{"formula": "KNbS2", "sg": "P63/mmc", "case": "(11-20) surface, 8.5 Å film", "xc": "PBEsol", "mean NN distance [Å]": 2.576, "film thickness (nucleus to nucleus) [Å]": 8.240, "minimum interatomic distance [Å]": 2.370}